Computed values

When the intermediate in the aqueous cleavage of the Si-Si bond of SiF3-SiH3 (a cluster model of silicon) by acid hydrolysis with H3O⁺ (3 further explicit waters, etchant at 1 mol/L, associative path; at this point: adduct) is calculated with B3LYP-D4/C-PCM, the internuclear distance of the scissile Si–Si bond to the leaving group is 2.343 angstrom, the Si–O distance to the incoming group is 1.696 angstrom and the entering group–reaction centre–leaving group bond angle is 125 degrees.